First-principles data

## OsRh31Ge16 in Pm, (110) surface
DFT-r2SCAN results
r2SCAN-calculated adsorption energy E_ads for H2O: -0.55 eV
r2SCAN-calculated adsorption energy E_ads for NH3: -1.00 eV
r2SCAN adsorption energy difference (H2O minus NH3): 0.45 eV

## B20 CoSi in P213, slab: large
DFT-r2SCAN results
remark: −0.26 eV on another face
r2SCAN-calculated adsorption energy E_ads for H2O: -0.71 eV